DFT results

Compound  Case  Theory  Remark  Quadrupole coupling C_Q of ¹⁷O [MHz]  Field-gradient asymmetry η
amorphous InGaZnO₄ quenched at 3 K/ps  O atom (bonded to 3 In and 1 Zn; 3.52 Å from the defect) at interstitial H (charge -1; as a hydroxyl; nearest metals In at 2.3 Å, Ga at 2.5 Å, In at 2.5 Å, Ga at 2.8 Å and Zn at 3.0 Å)  r²SCAN  such values missed their lab check; a learned potential made the glass; metals trap two of the electrons, and in HSE06 such forms are almost never as stable as charge +1  -2.57  0.40